Calculated properties

According to HSE06 on r2SCAN+rVV10 geometries, Nb/N co-substituted polar orthorhombic HfO$_{2}$, Nb at 12.5% of the cation sublattice and N at 6.25% of the anion sublattice (all stresses relaxed to zero, one SQS model Hf$_{28}$Nb$_{4}$O$_{60}$N$_{4}$, homogeneous (not domain-wall) switching with polar and spacer layers swapped) has a computed E$_{g}$ (at the transition state) of 4.01 eV. According to PBEsol + Boltzmann transport with a constant mean free path, Ba$_{2}$Mg$_{3}$Si$_{4}$ in No. 12 (relaxed using the r2SCAN functional, b the shortest axis and c the longest) (remark: not checked against measurements) has a transverse ordinary magnetoresistance Δρ/ρ$_{0}$ (three-axis mean, B × mean free path = 100 T·nm) of 6.9 %, a transverse ordinary magnetoresistance Δρ/ρ$_{0}$ (three-axis mean, B × mean free path = 1000 T·nm) of 180 %, an ordinary (orbital) longitudinal magnetoresistance averaged over three axes at a field–mean-free-path product of 100 T nm of 3.3 % and an ordinary (orbital) longitudinal magnetoresistance averaged over three axes at a field–mean-free-path product of 1000 T nm of 44 %. According to HSE06, a monovacancy (Va$_\text{Ge}$) in diamond-cubic Ge (at the measured lattice, charge -2, spin 1, about C3v symmetry, nucleus: Ge with 4 Ge at 2.46 to 2.52 Å, 4.44 Å from the atom with the most spin, mean of 3 alike) (remark: the ground state is unsure; probably depends on the cell's size; sensitive to the k-mesh; the isotropic part lacks core polarization) has a ⁷³Ge isotropic HF parameter a of -3.49 MHz and a ⁷³Ge dipolar hyperfine constant T (A∥ = a$_{iso}$ + 2T) of -0.53 MHz. According to HSE06, a Si dangling bond (backed by three O) with added F near the interface of nitrided SiO2 on Si(001) (5.9 Å into the amorphous SiO2 from interface 1) (remark: one site in one model; shallow levels aren't counted; a lower structure may be missing) has a charge state stable for all Fermi levels in the Si band gap of 0.00 e. According to PBEsol on r2SCAN geometries, a neutral vacant Ni site (Va$_\text{Ni}$) in NiAl in No. 221 (Δμ$_{i}$ ≤ 0 and vacancy E$_{f}$ ≥ 0 as the only bounds on the rich limits, no limits from other compounds) (remark: not checked against measurements) has a formation energy under Ni-rich conditions of 1.12 eV and a formation energy under Al-rich conditions of 0.00 eV. At the harmonic transition-state theory on r2SCAN+rVV10//rev-vdW-DF2 level, the dissociation step *CH$_{2}$NH$_{2}$ → *CH$_{2}$ + *NH$_{2}$ on the Al-terminated (001) facet of theta-phase CuAl$_{2}$ (remark: the same calculation in rev-vdW-DF2 missed its lab check on barriers) shows a log10 k$_{fwd}$ (s⁻¹) at 200 °C of 2.1, a log10 k$_{fwd}$ (s⁻¹) at 300 °C of 4.2, a log10 k$_{fwd}$ (s⁻¹) at 400 °C of 5.7 and a log10 of the reverse rate constant in s⁻¹ at 300 °C, per site at unit coverages of -11.8. According to harmonic transition-state theory on RPBE//rev-vdW-DF2, the decomposition of surface-bound CH$_{3}$NC(CH$_{3}$)NCH to surface-bound CH$_{3}$NC(CH$_{3}$)N and CH on aluminum-terminated RuAl(100) (remark: the program warned about an electronic state) has a log10 of the reverse rate constant in s⁻¹ at 300 °C, per site at unit coverages of 1.1. At the r²SCAN level, an O atom (bonded to 1 In, 1 Ga and 1 Zn; 3.98 Å from the defect) at an O vacancy (charge +2; the missing O was bonded to 3 Ga; nearest metals Ga at 2.5 Å, Ga at 2.6 Å, Ga at 2.8 Å, Zn at 3.5 Å and Ga at 3.6 Å) in amorphous multicomponent oxide with In, Ga and Zn cations in a mole ratio of 1:2:1 (remark: such values missed their lab check; a learned potential made the glass; includes a lasting rearrangement of the glass) shows a ¹⁷O quadrupolar coupling constant C_Q of 5.25 MHz and a quadrupole asymmetry parameter η of 0.62. At the r²SCAN level, As-site Cl (Cl$_\text{As}$) in cubic BAs in No. 216 (charge q = 0, 2S = 2) shows a shortest Cl–B distance around Cl (×2) of 1.97 Å, a longitudinal force constant Φ$_{L}$(Cl–B) for the 2 B atoms nearest to Cl of 2.4 eV/Å², a distance between Cl and its 3rd closest B neighbor of 2.68 Å, a Cl–B stretching force constant for the 3rd nearest B atom of 1.5 eV/Å², an interatomic distance r(Cl–B) to the 4th closest B atom of 2.72 Å and a Cl–B stretching force constant for the 4th nearest B atom of 1.9 eV/Å². At the transition-state theory on ωB97M(2)//PBE0-D3(BJ) level, the gas-phase reaction Ti(tBu)(OMe)3 → TiH(OMe)3 + Me2C=CH2 (remark: not checked against measurements) shows a base-10 logarithm of the high-pressure limiting rate constant (in s⁻¹) at 200 °C of -4.4, a base-10 logarithm of the high-pressure limiting rate constant (in s⁻¹) at 300 °C of -1.3 and a base-10 logarithm of the high-pressure limiting rate constant (in s⁻¹) at 400 °C of 0.9. At the ωB97M-V/SMD//B3LYP-D4 level, the first intermediate in the aqueous cleavage of the Si-N bond of Si(NHSiH3)2(NH2)-NH2 (a cluster model of silicon nitride) by HF with H3O⁺ (3 further explicit waters, etchant at 1 mol/L, its parts already together, associative path; at this point: adduct) shows a Wiberg bond index of the Si–N bond to the leaving group of 0.43, an IAO net charge q(Si) of the central atom of 1.76 e, an IAO partial charge of the leaving nitrogen atom of -0.77 e and a Wiberg bond order of the new Si–F bond of 0.44. According to r²SCAN, tetragonal (P42/nmc) Hf0.5Zr0.5O2 with Zn on 3.12% of the cation sites and compensating vacancies on 1.56% of the O sites (clamped to the polar phase's (001) plane at -2% biaxial strain, in its own lowest orientation, one quasi-random Zr16Hf15ZnO63 cell) (remark: not checked against measurements; the tetragonal cell is distorted, and is tetragonal only on average) has a shortest edge length of the pseudo-cubic unit cell of 4.948 Å, an intermediate pseudocubic lattice parameter of 5.155 Å and a largest pseudocubic lattice parameter of 5.268 Å. According to ωB97X-D3(BJ), the gas-phase abstraction MoH2Cp2 + NH2 → MoHCp2 + NH3 has an entropy change from separated reactants to the transition state on the doublet potential energy surface at 298 K and 1 bar of -121.2 J/(mol K) and a zero-point energy correction to the activation enthalpy from separated reactants (doublet pathway) of 5.3 kJ mol⁻¹. According to rev-vdW-DF2//r2SCAN+rVV10, the reaction O(surface) + F2(g) → 2 F(surface) + 1/2 O2(g) on fluorinated wurtzite ZnO(0001) surface with an initial bridging F coverage of 5.6 nm⁻² and 1.8 O atoms per nm² each replaced by 2 F atoms (1.08 nm² slab cell) (remark: not checked against measurements; a rebuilt layer, which a real surface needn't reach; the polar slab has an unscreened field) has a mean ΔE$_{rxn}$ from zero up to this coverage of -4.50 eV. At the r2SCAN+rVV10 level, the band of the Si-H stretch of SiH3 bonded to O (the lower in wavenumber of 2 such; one mode per cell) at the reacting site before the step O-H* + O-SiH3* → (O)2SiH2* + H2 (earlier: SiH3(NiPr2) binds at O-H and loses NiPr2 as HNiPr2) on amorphous SiO$_{2}$ surface model (OH coverage = 4.1 nm⁻²) (1.5 nm² per periodic cell) (remark: not checked against measurements; one small patch, and a learned potential made the glass) shows an infrared intensity per cell for polarization perpendicular to the surface of 13 km/mol. At the r²SCAN level, an O atom (bonded to 1 In, 1 Ga and 1 Zn; 2.74 Å from the defect) at an O vacancy holding one H (charge +1; as H on metal; the missing O was bonded to 2 In and 1 Ga; nearest metals In at 2.1 Å, In at 2.1 Å, Ga at 2.8 Å, Zn at 3.7 Å and Ga at 3.9 Å) in amorphous multicomponent oxide with In, Ga and Zn cations in a mole ratio of 2:1:1 (remark: not checked against measurements; a learned potential made the glass; includes a lasting rearrangement of the glass; without the cell's charged background, about 0.2 eV higher per unit of positive charge; with the core hole its sign may differ) shows an initial-state O 1s core-level shift (CLS) from the mean O binding energy in the defect-free film of 0.23 eV and a ΔE$_{B}$(O 1s, initial state) with respect to the same site in the defect-free cell of 0.36 eV. According to harmonic transition-state theory on rev-vdW-DF2, the reaction cyclo[CH(SiH3)CHCHCHCH]* → (Cp)* + SiH3* on Si-terminated Mo3Si(110) (remark: this method missed its lab check on barriers) has a log10 k$_{fwd}$ (s⁻¹) at 200 °C of 9.9, a log10 k$_{fwd}$ (s⁻¹) at 300 °C of 10.5, a log10 k$_{fwd}$ (s⁻¹) at 400 °C of 11.0, a log10 of the reverse rate constant in s⁻¹ at 300 °C, per site at unit coverages of 9.4 and a log10 of the reaction probability per gas-surface collision at 300 °C of 0.0. According to ωB97M-V/SMD//B3LYP-D4, the aqueous cleavage of the Si-N bond of Si(NHSiH3)3-NH2 (a cluster model of silicon nitride) by acid hydrolysis with H3O⁺ (3 further explicit waters, etchant at 1 mol/L, associative path) (remark: this method missed its lab check; ωB97M-V's Si-N barriers are far below those from measured etch rates) has an activation free energy at 25 °C (largest rise from the reactants or any earlier minimum) of 30.7 kJ mol⁻¹, a log10 of the pseudo-first-order Eyring rate constant per bond in s⁻¹ at 25 °C and 1 mol/L etchant of 7.4 and a log_10 of the per-bond second-order Eyring rate constant (M⁻¹ s⁻¹) at 25 °C in the dilute limit of 9.9. According to rev-vdW-DF2, CoCp(CO)2 adsorbed on bare W(110) (coverage 0.88 per nm², reacted: split into CoC6H5O (on W) and CO (on W), 1 Co-C bond opened) (remark: the same calculation in r2SCAN+rVV10 missed its lab check; other products may be lower) has an energy of reactive adsorption from the gas phase, negative for exothermic adsorption of -4.62 eV. According to optB88-vdW//rev-vdW-DF2, CH$_{2}$CHCHO* dissociation to CHCHCHO* + H* at the (111) surface of copper (remark: the same calculation in rev-vdW-DF2 missed its lab check) has an activation energy (E$_{a}$) relative to the adsorbed reactant state of 1.33 eV and a transition-state energy referenced to the vapor-phase reactant of 0.53 eV. According to rev-vdW-DF2, the decomposition of surface-bound Al(CH$_{3}$)Cl to surface-bound AlCl and CH$_{3}$ on aluminum-terminated Al$_{3}$Ta(110) (remark: the saddle has no imaginary mode on a rigid slab) has a d(Al–C) at the transition state for the bond being cleaved of 4.07 Å, a net atomic Bader charges summed over the adsorbate in the transition state of -0.98 e and a zero-point vibrational energy correction to the forward reaction barrier of -0.02 eV. According to HSE06 (partly with r2SCAN force constants) + T-matrix and Boltzmann transport, H at an interstitial site (H$_\text{i}$) in corundum (Al$_{2}$O$_{3}$) (direction-averaged, defect charge +1, carrier-phonon scattering not included) (remark: the same calculation in r2SCAN missed its lab check on dopants that give free carriers; the defect's scattering is probably a little low) has a critical defect density n$_{c}$ for a 10% loss of lattice thermal conductivity (LTC) at room temperature of 1.4e+20 per cm³. At the r2SCAN+rVV10 level, monolayer NbOI$_{2}$ in the NbOI$_{2}$-type structure (at +2% strain along the metal-oxygen chain axis with the other axis held, relaxed from a polar start) (remark: not checked against measurements) shows a 2D stress along the metal-oxygen chain axis (positive if tensile) of 1.62 N/m and a 2D stress along the halogen-bridged axis (positive if tensile) of 0.10 N/m. According to PBE0-D3(BJ)/SMD//B3LYP-D4 with no outer waters, the aqueous conversion of [Zn(HPO4)(H2O)5] (octahedral, singlet, ligand bound by 1 phosphoryl O, protonated at phosphoryl O) to [Zn(HPO4)(H2O)4] (trigonal bipyramidal, singlet, ligand bound by 1 phosphoryl O, protonated at phosphoryl O) (balanced by liquid water; ligand, in any protonation state: phosphate) (remark: not checked against measurements) has a Gibbs energy change under standard-state conditions at 25 °C of 4.4 kJ mol⁻¹. At the ωB97X-D3(BJ) level, gaseous Al(EtCp) (name: (ethylcyclopentadienyl)aluminium) shows a min. Al-C distance (centre to ligand) of 2.316 Å and a max. central atom-ligand distance d(Al-C) of 2.332 Å. At the r2SCAN+rVV10//rev-vdW-DF2 level, Al(CH$_{3}$)$_{2}$Br* on γ-TiAl(110) with Al termination (remark: the same calculation in rev-vdW-DF2 missed its lab check on binding energies; the slab's lower magnetic state isn't used) shows a harmonic-oscillator adsorption free energy at 10 Pa, 200 °C of -0.13 eV, a harmonic-oscillator adsorption free energy at 10 Pa, 300 °C of 0.14 eV and a harmonic-oscillator adsorption free energy at 10 Pa, 400 °C of 0.42 eV. According to LC-ωPBE-D3(BJ)/SMD//B3LYP-D4, the aqueous reaction HF + H6N2O2Si2 (SMILES O[Si]1(O)N[SiH2]N1) → SiF(OH)2(NHSiH2NH2) (undissociated molecules at 1 mol/L in pure water, no explicit solvent) (remark: checked against only a few measurements; the continuum hydrates HF too weakly) has a G(products) − G(reactants) at 25 °C of -123.4 kJ mol⁻¹. At the r2SCAN+rVV10 level, the reaction Si-C + CH3OH → Si-OCH3 + H-C of one molecule with one Si-C bond in hydrogenated amorphous silicon carbonitride (SiCN:H) with 39% H (modelled as Si36N22C28H54) (at one 1.89 Å bond picked for a low product, with the attacked Si bonded to 1 H, 1 N and 2 C, and the leaving C to 1 H and 3 Si at angles of 90°, 110° and 146° to the bond, in the product) (remark: the glass is a bond-switching model) shows a QTAIM charge of the attacked Si center of 2.95 e, a q$_{Bader}$(leaving C) of -1.42 e, a partial charge (Bader) on the molecule's O of -1.38 e and a Bader charge of the transferred hydrogen of 0.01 e. According to LAK on r2SCAN geometries, an O atom (bonded to 2 In and 1 Ga; to 2 In and 2 Ga without the defect; 3.13 Å from the defect) at interstitial H (charge -1; as H on metal; nearest metals Ga at 1.7 Å, Ga at 1.8 Å, Ga at 2.3 Å, Ga at 2.8 Å and In at 3.3 Å) in amorphous In-Ga oxide (In:Ga = 1:5) (remark: such values missed their lab check; a learned potential made the glass; usually not the lowest form at this charge) has a ¹⁷O quadrupolar coupling constant C_Q of 4.04 MHz. At the HSE06 + Boltzmann transport with a constant mean free path level, SrPtSb in No. 187 (DFT-r2SCAN optimised crystal structure) (remark: the same calculation in r2SCAN missed its lab check; without dispersion, so weakly bound layers or chains may lie too far apart; so anisotropic that a polycrystal's value can lie far from the mean) shows a 295 K Hall concentration (unsigned, from the mean Hall coefficient) of 1.68 ×10²² cm⁻³ and a Hall mobility per nanometre of carrier mean free path (T = 295 K) of 2.27 cm2/V·s. At the HSE06 on r2SCAN geometries level, Si3Ge (P-4m2) with P on 6.25% of the Ge sites (7.5×10²⁰ cm⁻³) (ordered alloy, periodic array of neutral dopants, at the undoped r2SCAN lattice, no spin-orbit coupling) (remark: not checked against measurements; the sampled k-points may miss some valleys) shows a Fermi energy E$_{F}$ above the conduction-band minimum (CBM) of 0.420 eV. According to RPBE, HCl adsorbed on bare Ru(0001) (coverage 0.99 per nm², reacted: split into Cl (on Ru) and H (on Ru), 1 Cl-H bond opened) (remark: the same calculation in r2SCAN+rVV10 missed its lab check; other products may be lower) has an energy of reactive adsorption from the gas phase, negative for exothermic adsorption of -1.74 eV.